- monoanion [PO2(OH)2]⁻ in water solution, tetrahedral, singlet: ωB97M-V/SMD//B3LYP-D4 with no outer waters Wiberg bond order from P to oxo 1.10, Wiberg bond order from P to hydroxide 0.70